Simulation summary

crystal & space group & case & method & remark & result \\
\hline
orthorhombic GeNi2 & - & (100) biaxial strain, ε = -1% & DFT-r2SCAN & - & average DOS within approximately ±0.4 eV of the Fermi level 0.445 states/eV per atom \\
Co6Ga2Mn3Sb & P-3m1 & - & DFT-r2SCAN & - & average DOS within approximately ±0.4 eV of the Fermi level 0.516 states/eV per atom; largest atomic spin magnetic moment 3.351 μ_B \\
Te & Cmmm & - & PBE+D3(BJ) & - & average DOS within approximately ±0.4 eV of the Fermi level 0.589 states/eV per atom; energy difference ΔE with respect to the P3121 phase 23.91 meV atom⁻¹ \\
Cd6S3Se2Te & P4/mmm & at 6 GPa & DFT-PBE & doubtful & average DOS within approximately ±0.4 eV of the Fermi level 0.140 states/eV per atom \\
AlCo8Ta3 & C2/m & external pressure of 3 GPa & DFT (LDA) & - & average DOS within approximately ±0.4 eV of the Fermi level 0.695 states/eV per atom \\
Bi4Li12O11S & Amm2 & fixed Li12Au4SO11 cell & DFT-r2SCAN & - & average DOS within approximately ±0.4 eV of the Fermi level 0.216 states/eV per atom \\
B3Ni4 & C2/c & - & DFT-r2SCAN & - & average DOS within approximately ±0.4 eV of the Fermi level 0.413 states/eV per atom \\
TiMo2SnS8 & C2/m & -0.8% biaxial strain in the (001) plane & GFN1-xTB (tight binding) & - & average DOS within approximately ±0.4 eV of the Fermi level 0.655 states/eV per atom; strain energy per atom 0.428 meV atom⁻¹; mean in-plane stress (negative in compression) -0.592 GPa \\
CrHfN3Zr & P3m1 & - & DFT-PBEsol & - & average DOS within approximately ±0.4 eV of the Fermi level 0.305 states/eV per atom; largest atomic spin magnetic moment 1.719 μ_B \\
MnO4Ti2 & Fd-3m & +0.5% axial strain in the [110] direction & TPSS & - & average DOS within approximately ±0.4 eV of the Fermi level 0.499 states/eV per atom; DOS spin polarization near E_F -48.66 %; largest atomic spin magnetic moment 4.171 μ_B \\
CrTiVN3 & P-3m1 & - & DFT (LDA) & - & average DOS within approximately ±0.4 eV of the Fermi level 0.926 states/eV per atom; largest atomic spin magnetic moment 0.000 μ_B \\
cubic Cr2CuO4 & - & - & DFT (LDA) & doubtful & average DOS within approximately ±0.4 eV of the Fermi level 0.543 states/eV per atom; DOS spin polarization near E_F 93.32 % \\
Co2OS & P-4m2 & alternating spin-up and spin-down (110) planes & DFT-PBE & - & average DOS within approximately ±0.4 eV of the Fermi level 1.248 states/eV per atom; largest atomic spin magnetic moment 0.000 μ_B; ΔE vs. the FM-initialized calculation 22.96 meV per Co atom \\
TaPt4S10 & C2/m & -2% biaxial strain in the (100) plane & vdW-DF-cx & doubtful & average DOS within approximately ±0.4 eV of the Fermi level 0.264 states/eV per atom \\
Re2S3Se & P-6m2 & - & optB88-vdW & - & average DOS within approximately ±0.4 eV of the Fermi level 0.791 states/eV per atom \\
As2Ni4Zr & P4_2/mnm & (001) biaxial strain, ε_∥ = +2%, ε_⊥ = 0 & DFT (LDA) & - & average DOS within approximately ±0.4 eV of the Fermi level 0.775 states/eV per atom \\
Ag3Cu3Sn2 & Pm & +1.6% axial strain in the [001] direction & WC & - & average DOS within approximately ±0.4 eV of the Fermi level 0.262 states/eV per atom \\
La4Ni3O10 & I4/mmm & +0.8% biaxial strain in the (001) plane & DFT-PBEsol & - & average DOS within approximately ±0.4 eV of the Fermi level 0.239 states/eV per atom; strain energy per atom 1.069 meV atom⁻¹; mean in-plane stress (negative in compression) 2.147 GPa \\
Mo3S8Ta & P-6m2 & - & GFN1-xTB (tight binding) & - & average DOS within approximately ±0.4 eV of the Fermi level 0.218 states/eV per atom; G_VRH 23.69 GPa; aggregate Young's modulus Y (VRH) 62.22 GPa; elastic stiffness c11 149.5 GPa; elastic stiffness c12 46.34 GPa; elastic stiffness c13 12.66 GPa \\
C2NbTa & P-6 & (0001) biaxial strain, ε = -2.4% & DFT-PBEsol & doubtful: the cell may not be fully relaxed & average DOS within approximately ±0.4 eV of the Fermi level 0.485 states/eV per atom; strain energy per atom 17.81 meV atom⁻¹; mean in-plane stress (negative in compression) -9.900 GPa \\
N7V3W4 & P3m1 & - & revTPSS & - & average DOS within approximately ±0.4 eV of the Fermi level 0.432 states/eV per atom \\
S5Se2Sn4Te & Cm & (001) biaxial strain, ε = +1.5% & DFT (LDA) & - & average DOS within approximately ±0.4 eV of the Fermi level 0.149 states/eV per atom; strain energy per atom 2.849 meV atom⁻¹; mean in-plane stress (negative in compression) 1.277 GPa \\
CoIrPtRuSi8 & Pmm2 & - & DFT-r2SCAN & - & average DOS within approximately ±0.4 eV of the Fermi level 0.291 states/eV per atom \\
TaNbP2 & P-6 & - & DFT-PBE & - & average DOS within approximately ±0.4 eV of the Fermi level 0.392 states/eV per atom \\